{"formula": "trigonal S", "sg": "#154", "xc": "r2SCAN", "softest optical mode frequency at q = 0 (negative if unstable) [cm⁻¹]": 93.48}
{"formula": "orthorhombic KTlH₂O₂", "sg": "#38", "case": "under an applied pressure of 6 GPa", "xc": "PBE", "V/N [A^3/atom]": 13.5}
{"formula": "monoclinic ordered PbGe₀.₆Si₀.₄", "sg": "#8", "xc": "PET-MAD-S 1.6 (machine-learned potential)", "polycrystalline shear modulus in the Voigt-Reuss-Hill approximation [GPa]": 21.63, "E_VRH [GPa]": 56.18}
{"formula": "orthorhombic TiSnAs₂Se₂", "sg": "#44", "xc": "MACE-MPA-0 (machine-learned potential)", "remark": "without LO-TO splitting", "highest Γ-point phonon frequency [cm⁻¹]": 243}
{"formula": "Al2SnO5", "sg": "P-1", "case": "+1.6% biaxial strain in the (001) plane", "xc": "PBE", "V/N [A^3/atom]": 11.2}
{"formula": "tetragonal ordered Zr₀.₅Ti₀.₅Se₂", "sg": "#115", "case": "under an applied pressure of 2 GPa", "xc": "RPBE", "remark": "doubtful", "DOS within ~0.2 eV of E_F [states/eV per atom]": 0.096}
{"formula": "CoNiGe4", "sg": "P4/nmm", "case": "on the lattice of CoNiSi4", "xc": "WC", "DOS within ~0.4 eV of E_F [states/eV per atom]": 0.264}
{"formula": "orthorhombic titanium silicide (TiSi)", "sg": "#65", "case": "biaxially strained by +4.5% in the (010) plane, cell otherwise fixed", "xc": "PET-OMat-S (machine-learned potential)", "softest optical mode frequency at q = 0 (negative if unstable) [cm⁻¹]": 115.5}